the gas-phase ion-pair formation e⁻ + LaH → La⁺ + H⁻ + e⁻ by r2SCAN-D4//ωB97X-D3(BJ) (remark: not checked against measurements; an atom's spin-orbit lowering may be too small) => thermochemical threshold energy at 0 K 7.48 eV
the gas-phase ion-pair formation e⁻ + ScOCl → ScCl⁺ + O⁻ + e⁻ by CCSD(T)//ωB97X-D3(BJ) (remark: not checked against measurements) => thermochemical threshold energy at 0 K 12.39 eV
gas-phase dissociative electron attachment e⁻ + Co(allyl)(CO)2 → Co(CO)2 + allyl⁻ by r2SCAN-D4//ωB97X-D3(BJ) (remark: not checked against measurements) => thermochemical threshold energy at 0 K 2.45 eV
the gas-phase dissociative electron attachment e⁻ + AlH2(iPr) → AlH(iPr) + H⁻ by r2SCAN-D4//ωB97X-D3(BJ) (remark: not checked against measurements) => thermochemical threshold energy at 0 K 2.71 eV